{"formula": "MoO(acac)(ads) on Mo(110)", "case": "acac: acetylacetonate", "xc": "optB88-vdW//rev-vdW-DF2", "remark": "the same calculation in rev-vdW-DF2 missed its lab check", "formation energy (against Mo(s), CH4(g), H2O(g) and H2(g)) [eV]": 1.17}
{"formula": "SiF on W(110)", "xc": "r2SCAN+rVV10//rev-vdW-DF2", "remark": "the same calculation in rev-vdW-DF2 missed its lab check", "formation energy (against HF(g), SiH4(g) and H2(g)) [eV]": -3.06}
{"formula": "CH3C(CH)(CH3)NH2 adsorbed on Cu(111)", "xc": "RPBE//rev-vdW-DF2", "remark": "the same calculation in rev-vdW-DF2 missed its lab check", "formation energy (against CH4(g), NH3(g) and H2(g)) [eV]": 5.40}
{"formula": "CH3C(CH2)(CH3)N adsorbed on the Si-terminated (112) surface of tetragonal MoSi2 precovered with Si at 16.9 nm⁻²", "case": "A = 1.24 nm²", "xc": "RPBE//rev-vdW-DF2", "remark": "the same calculation in rev-vdW-DF2 missed its lab check on clean surfaces; the surface itself rearranges; the layer rearranges into a lower form than its reference", "formation energy (against CH4(g), NH3(g) and H2(g)) [eV]": 3.35, "change in adsorption energy from the clean surface (positive if weaker) [eV]": -0.33}
{"formula": "interstitial fluorine in low-density amorphous InGaZnO4 (5.24 g/cm³)", "case": "site of a twofold-coordinated fluoride anion at charge -1, F–Zn and F–Ga distances of 1.94 and 2.02 Å respectively, Fermi energy at the conduction band edge, with respect to ½F2", "xc": "HSE06", "remark": "a learned potential made the glass; not checked against measurements; one site in one model; includes a lasting rearrangement of the glass", "formation energy (charge -1) [eV]": -3.19}
{"formula": "Ru(hfac)2(CO) adsorbed on Ru(0001)", "case": "hfac: hexafluoroacetylacetonate", "xc": "optB88-vdW//rev-vdW-DF2", "remark": "the same calculation in rev-vdW-DF2 missed its lab check", "formation energy (against Ru(s), CH4(g), H2O(g), HF(g) and H2(g)) [eV]": 16.59}
{"formula": "fluorine interstitial (F_i) in a-In-Ga-Zn-O with In:Ga:Zn = 2:2:1", "case": "fluoride site in the -1 state, F bound to 2 In (2.13, 2.16 Å), EF at the CB edge, ref. ½F2", "xc": "DD-PBE0", "remark": "a learned potential made the glass; not checked against measurements; one site in one model", "formation energy (charge -1) [eV]": -3.41}
{"formula": "N_O in amorphous In-Ga oxide (In:Ga = 1:1)", "case": "O site originally coordinated by two Ga (1.88, 1.90 Å) and one In (2.18 Å), Fermi level at the CBM, referenced to ½N2 and ½O2", "xc": "HSE06", "remark": "a learned potential made the glass; not checked against measurements, and a related check on crystals missed; one site in one model; may include the glass's own relaxation", "formation energy (charge +1) [eV]": 4.80, "formation energy (charge -1) [eV]": 3.49}
{"formula": "adsorbed COH on Ni/Si-terminated NiSi(111)", "xc": "RPBE//rev-vdW-DF2", "remark": "the same calculation in rev-vdW-DF2 missed its lab check", "formation energy (against CH4(g), H2O(g) and H2(g)) [eV]": 2.61}
{"formula": "V_O defect in the interface region of a-Al2O3 on a-SiO2", "case": "d = 0.6 Å from interface 1 into a-Al2O3, first shell 1 Al / 1 Si, EF = EV (a-Al2O3), μ ref. O2 molecule", "xc": "HSE06", "remark": "one site in one model; not checked against measurements", "formation energy (charge +1) [eV]": 3.28, "formation energy (charge 0) [eV]": 5.31}
{"formula": "N2_i molecule in a-In-Ga-Zn-O at an In:Ga:Zn atomic ratio of 10:1:1", "case": "avg. of sites next to voids, EC − EF = 0, ref. N2(g)", "xc": "r2SCAN", "remark": "a learned potential made the glass; not checked against measurements; without dispersion", "formation energy (charge 0) [eV]": 1.12}
{"formula": "SiH2N(CH3)2 adsorbed on Sc/Si-terminated ScSi(010) (axes c < a < b)", "xc": "RPBE//rev-vdW-DF2", "remark": "the same calculation in rev-vdW-DF2 missed its lab check; the program warned about an electronic state", "formation energy (against CH4(g), NH3(g), SiH4(g) and H2(g)) [eV]": 1.46}